Task: estimate the r²SCAN+rVV10 result for the potassium silver magnesium chloride KAgMgCl$_{6}$ (C2).
Answer: shortest Ag–Cl distance 2.34 angstrom, shortest Mg–Cl distance 2.37 angstrom and shortest K–Cl distance 3.07 angstrom

Task: estimate the r²SCAN+U result for Ba$_{2}$UCmO$_{6}$ (Fm$\bar{3}$m).
Answer: shortest U–O distance 2.14 angstrom, nearest-neighbour distance d(Cm–O) 2.29 angstrom and shortest Ba–O distance 3.14 angstrom

Q: What does DFT-r2SCAN give for NbV2Pt9 (P4/mmm)?
A: The shortest V–Pt distance is 2.73 angstrom, the closest Pt–Pt contact distance is 2.77 angstrom and the shortest Nb–Pt distance is 2.78 angstrom.

Task: estimate the DFT-r2SCAN result for Sc$_{2}$Ni$_{15}$Ir$_{2}$ intermetallic (R$\bar{3}$m).
Answer: closest Ni–Ni contact distance 2.33 angstrom, shortest Ni–Ir distance 2.48 angstrom and shortest Sc–Ir distance 2.84 angstrom

Q: What does DFT-r2SCAN give for SrAlSn$_{3}$ intermetallic (C2/m)?
A: The closest Al–Al contact distance is 2.66 angstrom, the shortest Al–Sn distance is 2.87 angstrom, the closest Sn–Sn contact distance is 2.91 angstrom and the shortest Sr–Sn distance is 3.38 angstrom.

Q: What does DFT-r2SCAN give for LuAgSn intermetallic (P6$_{3}$mc)?
A: The shortest Ag–Sn distance is 2.79 angstrom and the shortest Lu–Ag distance is 2.98 angstrom.

Q: What does DFT-r2SCAN give for the sodium gadolinium palladium fluoride NaGdPd$_{2}$F$_{8}$ (I422)?
A: The shortest Pd–F distance is 1.99 angstrom, the shortest Gd–F distance is 2.32 angstrom and the shortest Na–F distance is 2.42 angstrom.

Task: estimate the DFT-r2SCAN result for Zr$_{5}$Pd intermetallic (P4/mmm).
Answer: shortest Zr–Pd distance 2.89 angstrom and closest Zr–Zr contact distance 3.14 angstrom

Q: What does DFT-r2SCAN give for Y$_{4}$AgAl$_{12}$ intermetallic (Im$\bar{3}$m)?
A: The shortest Ag–Al distance is 2.62 angstrom, the closest Al–Al contact distance is 2.76 angstrom and the shortest Y–Al distance is 3.07 angstrom.

Q: What does DFT-r2SCAN give for NbFe$_{6}$Al$_{6}$ intermetallic (Immm)?
A: The closest Fe–Fe contact distance is 2.44 angstrom, the shortest Fe–Al distance is 2.52 angstrom and the shortest Nb–Al distance is 2.79 angstrom.

Task: estimate the DFT-r2SCAN result for the yttrium cobalt germanide Y$_{6}$Co$_{2}$Ge (Immm).
Answer: closest Co–Co contact distance 2.20 angstrom, shortest Y–Co distance 2.73 angstrom and shortest Y–Ge distance 3.03 angstrom

Task: estimate the r²SCAN+U result for the bismuth iron titanium oxide Bi$_{2}$FeTiO$_{6}$ (Pm).
Answer: shortest Ti–O distance 1.76 angstrom, shortest Fe–O distance 1.90 angstrom and shortest Bi–O distance 2.17 angstrom